Task: estimate the GGA-PBEsol result for the (001) surface plane of Zr9S2 [P2_1/c].
Answer: surface energy 1.52 J m⁻²

Q: What does r2SCAN+rVV10 give for the (10-17) surface plane of NaVO3 [R-3]?
A: The surface energy is 0.61 J m⁻².

Q: What does r²SCAN give for the (112) surface plane of Mn4BeB3 [Imm2]?
A: The surface energy is 2.38 J m⁻².

Q: What does r2SCAN+rVV10 give for the (103) surface plane of Be2TeSe [I-42d]?
A: The surface energy is 0.80 J m⁻².

Task: estimate the r2SCAN+rVV10 result for the (100) surface plane of Sn3TeS6 [C2].
Answer: surface energy 0.44 J m⁻²

Q: What does r²SCAN give for the (10-11) surface plane of Cs3Hf3Ge3TaO16 [R3m] (remark: may be polar)?
A: The surface energy is 0.96 J m⁻².

Q: What does r2SCAN+rVV10 give for the (11-24) surface plane of KAgTe [P6_3/mmc]?
A: The surface energy is 0.43 J m⁻².

Q: What does GGA-PBEsol give for the (311) surface plane of TiMoRu2 [Fm-3m]?
A: The surface energy is 2.50 J m⁻².